Computed values

r2SCAN molecular dynamics predicts that one impact of a neutral 25 eV Ar atom on α-cristobalite SiO2(101) with 4.9 single silanols per nm², after adding 2.5 HF per nm² (incident along the normal, on a line that passes 1.30 Å from O 1.1 Å below the top and 0.26 Å from Si 2.1 Å below the top, slab at 0 K, depths below the host's highest atom, negative above it) (remark: one trajectory, not a mean) has a gain in potential energy (at 200.7 fs) of 8.08 eV and a gain in potential energy (at 241.2 fs) of 5.81 eV.
PBEsol predicts that the band of the umbrella of CH3 bonded to Mo and Si (mixed with the antisymmetric deformation of CH3 bonded to Mo and Si; 3 modes per cell) at the reacting site before the step Cl* + SiMe3* → SiMe3Cl (earlier: SiMe3Cl dissociates at its bond to Cl) on bare Mo(110) (1.1 nm² cell) (remark: such values missed their lab check in r2SCAN+rVV10) has a harmonic wavenumber (intensity-weighted mean) of 1271 cm-1.
rev-vdW-DF2 on r2SCAN+rVV10 geometries predicts that the reaction As-Se + NH3 → As-NH2 + H-Se of one molecule with one As-Se bond in amorphous As2Se3 (at one 2.41 Å bond picked as typical, with the attacked As bonded to 3 Se, and the leaving Se to 2 As at an angle of 94° to the bond) (remark: barely checked against measurements; a learned potential made the glass; probably about 0.2 eV too low, to judge by coupled cluster on molecules; a higher saddle may lie on the way) has a transition-state energy (relative to the free gas and the empty glass) of 1.39 eV.
DD-r2SCAN + one-dimensional multiphonon theory with HSE06 coupling predicts that a pair made of a Si vacancy and the H interstitial in beta-Si3N4 (net magnetization 0 μB (q = -1), 1 μB (q = -2), metastable geometry for q = -2) (remark: a lower electronic state was found; one charge is never the lowest (negative U); one vibration describes it poorly; near or past the s-wave limit, so it only shows fast capture; such values missed their lab check badly, and real capture can be far faster) has a direct multiphonon capture cross-section at 300 K (hole capture at charge -2) of 6.1e-14 cm².
ωB97M-V/SMD//B3LYP-D4 with no outer waters gives the aqueous conversion of [Ce(C9H6NO)(H2O)6]²⁺ (square antiprismatic, doublet, ligand bound by 1 phenolic O and 1 ring N) to [Ce(C9H6NO)(H2O)8]²⁺ (tricapped trigonal prismatic, doublet, ligand bound by 1 phenolic O) (balanced by liquid water; ligand, in any protonation state: 8-hydroxyquinolinate) (remark: not checked against measurements) a standard Gibbs energy change at 25 °C of 22.6 kJ/mol.
LAK with a full core hole on r2SCAN geometries predicts that an O atom (of a hydroxyl; neighbours Zn at 1.99 Å (which has 4 O), Zn at 2.13 Å (4 O), In at 2.29 Å (6 O); H at 0.989 Å; 0.99 Å from the defect) at interstitial H (charge +1; as a hydroxyl; nearest metals Zn at 2.5 Å, Zn at 2.5 Å, In at 2.7 Å, In at 2.9 Å and Zn at 3.1 Å) in amorphous InZnO_x (In/Zn = 1/2) (remark: such values missed their lab check; a learned potential made the glass; includes a lasting rearrangement of the glass) has a shift of the onset of the O K-edge absorption (relative to the same atom without the defect) of 1.89 eV and a shift of the centroid of the O K-edge absorption (relative to the same atom without the defect) of 1.29 eV.
B3LYP-D4/C-PCM with no outer waters predicts that Fe(C6H12NO4)(H2O)2²⁺ (aq) (distorted octahedral, sextet, ligand bound by 2 alcohol OH, 1 amine N and 1 carboxyl O, protonated at coordinated alcohol O ×2; ligand, in any protonation state: bicinate) has a O-H bond length of the most positive H of 0.973 Å, a zero-point energy of 638.7 kJ/mol and a coordination number of Fe of 6.
DD-RSH-CAM gives the Cu interstitial in rhombohedral Bi2Se3 [R-3m, No. 166] (remark: a lower state may be missing; this method missed its lab check) a highest stable charge of 1 e and a lowest stable charge of 0.00 e.
r2SCAN predicts that a Si-vacancy complex in diamond (C) (spin magnetic moments of 1 and 2 μB in charge states +1 and 0, respectively) (remark: one charge would lose its carrier to a band; this method missed its lab check) has a transition level above valence band (+1/0) of -0.02 eV and a transition level below conduction band (+1/0) of 4.38 eV.
HSE06 + one-dimensional multiphonon theory gives a pair made of substitutional Si on the Al site and a N vacancy in 2H-AlN (spin magnetic moments of 0 and 1 μB in charge states +2 and +1, respectively) (remark: the pair isn't bound at some charges; from an extrapolated curve; other routes probably dominate; such values missed their lab check badly, and real capture can be far faster) a direct multiphonon capture cross-section at 300 K (electron capture at charge +2) of 3.7e-19 cm², a direct multiphonon capture cross-section at 150 K (electron capture at charge +2) of 1.4e-19 cm², a direct multiphonon capture cross-section at 450 K (electron capture at charge +2) of 1.5e-18 cm², a direct multiphonon capture coefficient at 300 K (electron capture at charge +2) of 7.9e-12 cm³/s and an activation energy of the capture cross-section near 300 K (electron capture at charge +2) of 0.07 eV.
r2SCAN gives interstitial H in amorphous In-Si-O with an In/Si atomic ratio of 5/1 (model 4 (155 atoms/cell)) (remark: a learned potential made the glass; the activation energy is too high, to judge by measurements on In-Ga-Zn oxides) a long-range migration barrier from the deepest site (charge +1) of 1.41 eV.
r2SCAN gives an O atom (neighbours Ga at 1.84 Å (which has 4 O), Zn at 2.03 Å (4 O), In at 2.17 Å (6 O), In at 2.20 Å (6 O)) in In-Ga-Zn oxide (amorphous, 2:1:3 metal atomic ratio) (quenched sample no. 3, free of defects) (remark: not checked against measurements; a learned potential made the glass) an initial-state O 1s binding-energy shift (relative to its element's mean in the defect-free film) of -0.01 eV.
ωB97M-V//ωB97X-D3(BJ) gives the protolytic cleavage of a ligand from RhF6 by (CH3)2NNH2 yielding Rh(CH3N(CH3)NH)F5 and HF in the gas phase (remark: this method missed its lab check on transition metals' reaction enthalpies; a species has a lower, rearranged form) a reaction enthalpy at 298 K of -424.6 kJ/mol, a Gibbs energy of reaction at 100 °C and 1 bar of -423.0 kJ/mol, a Gibbs energy of reaction at 200 °C and 1 bar of -422.0 kJ/mol, a Gibbs energy of reaction at 300 °C and 1 bar of -421.1 kJ/mol and a Gibbs energy of reaction at 400 °C and 1 bar of -420.3 kJ/mol.
CCSD(T)//ωB97X-D3(BJ) predicts that the gas-phase proton-transfer reaction Si(CH3)4 + HI → SiI(CH3)3 + CH4 has a reaction enthalpy at 298 K of -99.1 kJ/mol.
LC-ωPBE-D3(BJ)/SMD//B3LYP-D4 gives H3PO4 attack on a Si(OH)2F-OSiH3 cluster representing SiO2 with Si–O bond rupture in aqueous medium (1 further explicit water, etchant at 1 mol/L, associative path) (remark: this method missed its lab check) a Gibbs energy barrier at 25 °C (largest rise from the reactants or any minimum reached first) of 53.9 kJ/mol and a log10 of the Eyring rate per bond in s⁻¹ (25 °C, 1 mol/L of etchant) of 3.4.
rev-vdW-DF2 gives CH2OH adsorbed on Ru(10-15) precovered with 1.2 chd per nm² (1.69 nm² cell, chd: 1,3-cyclohexadiene) a net Bader charge on the adsorbate of -0.25 e, a work function change on adsorption of -0.04 eV and a highest harmonic wavenumber of the adsorbate of 3305 cm-1.
HSE06 gives C on O's site with added F near the interface of amorphous SiO2 on amorphous InGaZnO4 (model 2) (1.9 Å into the amorphous InGaZnO4 from interface 1) (remark: one site in one model; its depth differs with its charge) a net spin moment (charge state +5) of 0.00 μB.
ωB97M-V//ωB97X-D3(BJ) gives the gas-phase ionizing electron–MgH(NiPr2) collision yielding H + Mg(NiPr2)⁺ + 2e with the ion in a rearranged structure (remark: not checked against measurements) a thermochemical threshold energy at 0 K of 9.49 eV.
r2SCAN with semicore states gives an O atom (bonded to 2 Ga and 1 Zn at 1.84 to 1.97 Å) in amorphous GaZnO_x (Ga/Zn = 1/1) (quenched sample no. 6, free of defects) (remark: such values missed their lab check; a learned potential made the glass; the sign means little, as η is near 1) a quadrupole coupling C_Q of ¹⁷O of 3.86 MHz.
r2SCAN ΔSCF gives a Ga atom (neighbours O at 1.85, 1.87 and 1.88 Å; H at 1.60 Å; nearest metal Ga at 3.06 Å; 1.6 Å from the defect) at an O vacancy holding one H (charge +1; as H on metal; the missing O was bonded to 1 In and 2 Ga; nearest metals Ga at 1.8 Å, Ga at 1.9 Å, In at 2.1 Å, Ga at 3.0 Å and Ga at 3.3 Å) in amorphous In-Ga oxide (In:Ga = 1:2) (remark: not checked against measurements; a learned potential made the glass; without the cell's charged background, about 0.2 eV higher per unit of positive charge) a core-level Ga 2p binding-energy shift (relative to its element's mean in the defect-free film) of 0.31 eV.
r2SCAN gives the F-43m phase of GaSb with S-for-Sb substitution at 6.25% of the Sb positions (doping level 1.1×10²¹ cm⁻³) (periodic impurity array (q = 0), undoped r2SCAN+rVV10 latt. params., w/o SOC) (remark: the same calculation in HSE06 missed its lab check) a calculated change in the band gap (undoped host with as many electrons in jellium) of 0.000 eV.
LAK on r2SCAN geometries gives an O atom (bonded to 4 In; 1.92 Å from the defect) at an O vacancy (charge +2; the missing O was bonded to 3 In and 1 Zn; nearest metals In at 2.0 Å, Zn at 2.2 Å, In at 2.4 Å, In at 2.5 Å and In at 3.5 Å) in amorphous InZnO_x (In/Zn = 1/1) (remark: such values missed their lab check; a learned potential made the glass) a quadrupole coupling C_Q of ¹⁷O of -2.61 MHz.
HSE06 gives a pair made of substitutional Al on the Hf site and substitutional S on the O site in monoclinic HfO2 (S = 1/2 center of charge 0 and roughly C1 symmetry, on the O site coordinated by 3 Hf at 2.08 Å on average) (remark: this charge is never the stable one) a net spin on all the Al atoms of 0.00 electrons, a net spin on all the Hf atoms of 0.05 electrons, a net spin on all the O atoms of 0.48 electrons and a net spin on all the S atoms of 0.48 electrons.
PBEsol (partly with r2SCAN force constants) + T-matrix and Boltzmann transport gives substitutional Re on the Ga site in wurtzite GaN (defect charge +2, spin moment 2 μ_B, concentration 1·10²⁰ cm⁻³, neglecting scattering by free electrons and holes) (remark: the same calculation in r2SCAN missed its lab check on dopants that give free carriers; the defect's scattering is probably a little low; leaves out scattering by the defect's spin or reorientation; from a small supercell, whose images affect the defect strongly) a mean phonon-defect scattering rate from the force-constant change alone (1 THz) of 0.055 ns⁻¹, a mean phonon-defect scattering rate from the force-constant change alone (1.5 THz) of 0.29 ns⁻¹, a mean phonon-defect scattering rate from the force-constant change alone (2 THz) of 1.0 ns⁻¹, a mean phonon-defect scattering rate from the force-constant change alone (3 THz) of 7.5 ns⁻¹, a mean phonon-defect scattering rate from the force-constant change alone (4 THz) of 47 ns⁻¹ and a mean phonon-defect scattering rate from the force-constant change alone (6 THz) of 42 ns⁻¹.
r2SCAN+rVV10 on rescaled rev-vdW-DF2 geometries predicts that Hf in place of one Si atom 0.4 Å below the Sc-terminated ScSi(010) surface (axes c < a < b) (remark: the same calculation in rev-vdW-DF2 missed its lab check on pure metals; run without spin, though it may be magnetic; reference state: run without spin, though it may be magnetic) has a segregation energy (from the like site 5.4 Å deep, negative if this site is favored) of -0.50 eV.
HSE06 gives substitutional S on the Si site in zinc-blende Si0.5Ge0.5 [F-43m, No. 216] (an ordered alloy, charge +1, spin 1/2, about Td symmetry, nucleus: Si with 4 Ge at 2.39 to 2.41 Å, 2.39 Å from the atom with the most spin, mean of 12 alike) (remark: the isotropic part lacks core polarization) an isotropic ²⁹Si hyperfine coupling a of 4.00 MHz and an axial ²⁹Si hyperfine coupling b (A∥ = a + 2b) of 0.24 MHz.
r2SCAN-D4/SMD//B3LYP-D4 gives the aqueous oxidation of the Ge-Ge bond of Ge(OH)2-Ge on an edge of a ten-atom cage cut from germanium and capped with H, as on a (100) face (a cluster model of germanium) by HO2⁻ (1 M etchant, +3 explicit H2O, multi-step oxidation) (remark: this method missed its lab check; the change with temperature is unreliable; ωB97M-V's barriers for Ge and SiGe are far above those from measured etch rates) a log10 of the Eyring rate per bond in s⁻¹ (80 °C, 1 mol/L of etchant) of 6.7.
PBEsol predicts that the band of the symmetric Si-H stretch of SiH2 bonded to two Ge (one mode per cell) at the reacting site before the step SiH2* → SiH* + H* (bridging neighbouring atoms of two dimers in one row (Ge and Ge)) on otherwise clean Si(001)-2×1 (2.4 nm² cell) has a mean length of the stretching bonds of 1.506 Å.
CCSD(T)//ωB97X-D3(BJ) gives the gas-phase dissociation PdCpH → PdH + Cp (remark: not checked against measurements) a bond dissociation energy at 0 K of 2.23 eV.
HSE06 ΔSCF on r2SCAN geometries gives a Ga atom (with a share of the trapped electrons; neighbours O at 1.82, 1.87 and 1.99 Å; nearest metal In at 2.71 Å; 1.54 Å from the defect) at an O vacancy (charge 0; the missing O was bonded to 2 In and 1 Ga; nearest metals Ga at 1.5 Å, In at 1.7 Å, In at 2.5 Å, Ga at 2.8 Å and Zn at 3.1 Å) in In-Ga-Zn oxide (amorphous, 2:3:1 metal atomic ratio) (remark: not checked against measurements; a learned potential made the glass) a core-level Ga 2p binding-energy shift (relative to its element's mean in the defect-free film) of -0.16 eV.
B3LYP-D4/C-PCM gives the fifth intermediate in the aqueous oxidation of the In-P bond of In(OH)2(H2O)-PH2 (a cluster model of InP) by H2O2 (2 further explicit waters, etchant at 1 mol/L, multistep oxidation; at this point: with the bond whole and a new group other than water on the metal after the oxidant has split) a In-P distance (bond to the leaving group) of 2.546 Å.
HSE06 predicts that substitutional Pt on the Hf site in ordered Hf0.5Zr0.5O2 [Cmmm, No. 65] (μ_i = μ_i(pure element) for every species) (remark: a hybrid suits this metal reservoir poorly; not checked against measurements) has a formation energy with Fermi level in mid gap of 9.77 eV, a most stable charge with Fermi level in mid gap of 0.00 e, a formation energy with Fermi level at valence band top (charge +2) of 8.62 eV, a formation energy with Fermi level at valence band top (charge +1) of 8.94 eV, a formation energy with Fermi level at valence band top (charge 0) of 9.77 eV and a formation energy with Fermi level at valence band top (charge -1) of 13.07 eV.